Ba2SiSe4 [P21/m, monoclinic], at 600 K | r2SCAN+rVV10 | third- to second-order force ratio F3/F2 in percent at classical thermal displacements: 27 | percent 4-phonon contribution to τ⁻¹ of heat-carrying phonons: 22 | tunnelling contribution as a percentage of thermal conductivity: 31
In2ZnTe3S [P1, triclinic], at 600 K | r2SCAN+rVV10 | third- to second-order force ratio F3/F2 in percent at classical thermal displacements: 29 | percent 4-phonon contribution to τ⁻¹ of heat-carrying phonons: 20 | tunnelling contribution as a percentage of thermal conductivity: 4
PdNb2Se2S4 [C2/m, monoclinic], at 600 K | r2SCAN+rVV10 | third- to second-order force ratio F3/F2 in percent at classical thermal displacements: 22 | percent 4-phonon contribution to τ⁻¹ of heat-carrying phonons: 10 | tunnelling contribution as a percentage of thermal conductivity: 2
tavorite-type VPO4F, at 600 K | r2SCAN+U | third- to second-order force ratio F3/F2 in percent at classical thermal displacements: 20 | percent 4-phonon contribution to τ⁻¹ of heat-carrying phonons: 17 | tunnelling contribution as a percentage of thermal conductivity: 17